Calculated properties

* ordered Sc₀.₁₂₅Al₀.₈₇₅N (Cm, No. 8), Mn replacing Sc, ordered alloy: DD-RSH-CAM (remark: less sure for a partly filled d or f shell; the carriers may be the host's own; a charge may not be stable; this method missed its lab check) trap level Et − Ev (+3/+2) 0.51 eV, trap depth Ec − Et (+3/+2) 5.49 eV
* amorphous In-Ga-Zn oxide (In:Ga:Zn = 1:1:4), Zn atom (neighbours O at 1.91, 2.04 and 2.16 Å; H at 1.65 Å; nearest metal Zn at 2.76 Å; 1.65 Å from the defect) at an O vacancy with one H 2.1 Å away (charge -1; as H on metal; the missing O was bonded to 1 Ga and 2 Zn; the metals nearest to the vacant site are Ga at 1.5 Å, Zn at 1.6 Å, Zn at 1.9 Å, Ga at 3.3 Å and Zn at 3.4 Å): DFT (r2SCAN) (remark: not checked against measurements; a learned potential made the glass; it may ionize in a larger cell; metals trap two of the electrons, and in HSE06 such forms are almost never as stable as charge +1; without the cell's charged background, about 0.2 eV higher per unit of positive charge; with the core hole its sign may differ) Zn 1s binding energy shift in the initial-state approximation, relative to the Zn mean in the pristine film 0.57 eV, initial-state Zn 1s core-level binding energy shift relative to the same atom in the defect-free structure 0.66 eV
* hafnium on the silicon site near the HfO₂/silicon(001) interface, 1.3 Å into the Si from interface 2, the lower (001) face of Si against HfO2, at a site bonded to 4 Si: hybrid DFT (HSE06) (remark: one site in one model; its depth differs with its charge) net spin magnetic moment in charge state +1 1 μB, shortest bond distance from the Hf atom, to a neighbouring O, charge state +1 1.972 Å, IAO charge of the Hf atom, charge state +1 0.90 e, peak single-atom spin from Hirshfeld population analysis, on Hf, in the +1 charge state 0.45 μB
* H interstitial in amorphous In-Hf-O (In:Hf = 5:1), H bound to In/Hf at 1.76/2.00 Å, q = -1, no O closer to H than the one at 2.31 Å: DFT (r2SCAN) (remark: a learned potential made the glass; this method's wavenumbers just missed their lab check) ω_max of H (harmonic) 1902 cm-1, Bader atomic charge of H -0.49 e
* amorphous Al₂SiO₅ with one added Ni atom, charge state 0, averaged over the lowest-energy site in each cell: PBEsol on r2SCAN geometries (remark: not checked against measurements; a learned potential made the glass) solution energy with respect to elemental bulk Ni 2.26 eV, solution energy relative to a free Ni atom -3.20 eV
* Br-covered ZrN(100) at a coverage of 4.8 Br atoms/nm², starting from the clean surface, removal of one surface atom as ZrBr4(g), surface unit cell of 0.84 nm²: rev-vdW-DF2//r2SCAN+rVV10 (remark: not checked against measurements; an upper bound) removal energy at the easiest site found, with any ligands taken from the surface 6.21 eV
* non-crystalline In-Zn oxide of metal composition In:Zn = 1:3, Zn atom (bonded to 4 O; 3.53 Å from the defect) at an O vacancy holding one H (charge +1; as H on metal; the missing O was bonded to 1 In and 3 Zn; nearest metals Zn at 2.0 Å, Zn at 2.1 Å, In at 2.4 Å, Zn at 2.8 Å and Zn at 3.4 Å): DFT (r2SCAN) (remark: not checked against measurements; a learned potential made the glass; without the cell's charged background, about 0.2 eV higher per unit of positive charge; with the core hole its sign may differ) Zn 1s binding energy shift in the initial-state approximation, relative to the Zn mean in the pristine film -0.17 eV, initial-state Zn 1s core-level binding energy shift relative to the same atom in the defect-free structure 0.14 eV
* non-crystalline Ga-Zn oxide of metal composition Ga:Zn = 2:1, O atom (bonded to 2 Ga and 1 Zn; 3.30 Å from the defect) at interstitial H (charge +1; as a hydroxyl; nearest metals Ga at 2.3 Å, Zn at 2.4 Å, Ga at 2.5 Å, Ga at 2.5 Å and Zn at 2.6 Å): LAK on r2SCAN geometries (remark: such values missed their lab check; a learned potential made the glass) C_Q(¹⁷O) 5.13 MHz
* amorphous SiO₂ with a surface OH density of 4.1 nm⁻², band of the bend of OH bonded to Si (mixed with the Si-O stretch of OH bonded to Si; the 2nd highest in wavenumber of 3 such; one mode per cell) at the reacting site before the step O-H* + O-Hf(OH)3* → (O)2Hf(OH)2* + H2O (earlier: HfCl4 binds at O-H and loses Cl as HCl, then H2O replaces the grafted group's Cl with OH, releasing HCl (three times)), 1.5 nm² supercell: DFT (PBEsol) (remark: such values missed their lab check in r2SCAN+rVV10; one small patch, and a learned potential made the glass) ν̃_harm 1025 cm-1
* gaseous Zn(dmp)2⁺, doublet, cation of: bis(3-dimethylaminopropyl)zinc: ωB97X-D3(BJ) ∠(C–Zn–N)_max 145 degrees, N–Zn–N valence angle 117 degrees
* non-crystalline Ga-Zn oxide of metal composition Ga:Zn = 1:5, Zn atom (with a share of the trapped electrons; neighbours O at 2.03, 2.04 and 2.08 Å; nearest metal Ga at 2.48 Å; 2.61 Å from the defect) at interstitial H (charge -1; as a hydroxyl; nearest metals Zn at 2.4 Å, Zn at 2.5 Å, Zn at 2.5 Å, Zn at 2.6 Å and Ga at 2.8 Å): LAK ΔSCF on r2SCAN geometries (remark: not checked against measurements; a learned potential made the glass; metals trap two of the electrons, and in HSE06 such forms are almost never as stable as charge +1; includes a lasting rearrangement of the glass; without the cell's charged background, about 0.2 eV higher per unit of positive charge) EB(Zn 2p) − ⟨EB(Zn 2p, defect-free film)⟩ 0.21 eV
* cleavage of AlH₃I* into AlH₂I* and H* on the Al/Cu-terminated (101) surface of θ-phase CuAl₂: RPBE//rev-vdW-DF2 (remark: this method puts whole depositions too far uphill) energy of reaction with all species adsorbed separately -0.45 eV
* an O vacancy near the interface of orthorhombic HfO2(100) on amorphous SiO2, 4.6 Å into the amorphous SiO2 from interface 2, at a site bonded to 2 Si: DFT (r2SCAN) (remark: one site in one model; not converged with the cell's size; the same calculation in HSE06 missed its lab check) spacing of the (q/q−1) and (q+1/q) charge transition levels, U_eff = ε(q/q−1) − ε(q+1/q), at q = +1 -2.66 eV
* alpha-quartz GeO2 (P3121), Cu on Ge's site, with the pure elements as reservoirs: hybrid DFT (HSE06) (remark: not converged with the cell's size; not checked against measurements) defect formation energy at the valence band maximum (q = +2) 3.29 eV, defect formation energy at the valence band maximum (q = -1) 9.46 eV, defect formation energy at the valence band maximum (q = -2) 13.45 eV
* amorphous Ga₂O₃, O atom (bonded to 3 Ga; 2.86 Å from the defect) at an O vacancy (charge 0; the missing O was bonded to 3 Ga; nearest metals Ga at 1.7 Å, Ga at 1.7 Å, Ga at 2.1 Å, Ga at 3.1 Å and Ga at 3.2 Å): DFT (r2SCAN) (remark: not checked against measurements; a learned potential made the glass; with the core hole its sign may differ) O 1s binding energy shift in the initial-state approximation, relative to the O mean in the pristine film 0.16 eV, initial-state O 1s core-level binding energy shift relative to the same atom in the defect-free structure 0.27 eV
* gas-phase dissociative ionization e⁻ + Te(OiPr)2 → Te(OiPr)⁺ + OiPr + 2 e⁻: B2GP-PLYP-D3(BJ)//ωB97X-D3(BJ) (remark: not checked against measurements) 0 K thermochemical threshold energy 10.45 eV
* monoclinic zirconia (P2₁/c, No. 14), Se replacing O, charge +3, spin 1/2, on the O site with 3 Zr at a mean 2.09 Å, about C1 symmetry, nucleus: O with 4 Zr at 2.12 to 2.31 Å, 2.94 Å from the atom with the most spin: PBEsol on HSE06 geometries (remark: this charge is never the stable one) a_iso(¹⁷O) -4.71 MHz, anisotropic part b of the ¹⁷O hyperfine interaction (A∥ = a_iso + 2b) -4.27 MHz, nuclear quadrupole coupling constant of ¹⁷O -0.77 MHz, Voronoi spin population of the atom 0.030 electrons
* one Hf atom on free-standing monolayer 1H-WSe2 with a vacancy of one W and all its six Se neighbours: rev-vdW-DF2 on r2SCAN+rVV10 geometries (remark: the same calculation in r2SCAN+rVV10 missed its lab check; may not be converged; includes a lasting relaxation of the sheet; the empty opening is metastable) saddle-point energy for passing through, measured from the free-atom limit -8.67 eV, ΔETS for passing through the sheet (ref. adatom on pristine sheet) -7.03 eV
* amorphous 2:1:2 indium-gallium-zinc oxide, Zn atom (bonded to 4 O; 2.80 Å from the defect) at interstitial H (charge -1; as H on metal; nearest metals In at 1.8 Å, In at 2.2 Å, Ga at 2.7 Å, Zn at 2.8 Å and Ga at 2.9 Å): LAK on r2SCAN geometries (remark: such values missed their lab check; a learned potential made the glass; usually not the lowest form at this charge) nuclear quadrupole coupling constant C_Q of ⁶⁷Zn -17.7 MHz
* the reaction CH3OH* → CH3O* + H* on Mo(321) precovered with 2.7 CH2CHCH2 per nm², 1.11 nm² cell: RPBE//rev-vdW-DF2 (remark: the layer rearranges into a higher form than its reference, and a lower one may exist) transition-state energy relative to the separately adsorbed products 1.62 eV
* clean (111) surface of copper, C atom (in C4H12N2Ti; bonded to 3 H and N; C-N 1.45 Å) of the adsorbed product of the step Ti(NMe2)3* → Ti(NMe2)2* + NMe2* (earlier: Ti(NMe2)4 dissociates at its bond to NMe2), adsorbed at an areal density of 1.14/nm²: r2SCAN+rVV10 (remark: the product may have lower forms) shortest C–H bond 1.10 Å, maximum C–H bond length 1.11 Å, vertical distance above the highest heavy atom of the adsorbate-free surface 3.4 Å
* interstitial In near the interface of amorphous SiO2 on amorphous InGaZnO4 (model 2), 0.6 Å into the amorphous SiO2 from interface 1, bonded to 6 O at charge +3, bonded to 6 O at charge +1: hybrid DFT (HSE06) (remark: one site in one model; this method missed its lab check) isotropic HFCC (115In) of the atom with the largest spin population, charge state +2 11344.2 MHz
* gaseous Zn2Br4 in the saturated vapor over solid ZnBr2, framework structure, space group I41/acd, 16 formula units per primitive cell: PBE0-D4//rev-vdW-DF2 (remark: the same calculation in rev-vdW-DF2 missed its lab check on differences between like compounds; melting and decomposition are ignored) equilibrium mole fraction at the temperature corresponding to a vapor pressure of 1 mmHg 0.010
* amorphous Ru₃₇Ta₃₇N₂₆ with one added Ga atom, relaxed from the largest voids, site-averaged: DFT (r2SCAN) (remark: not checked against measurements; a learned potential made the glass) solution energy with respect to elemental bulk Ga 0.78 eV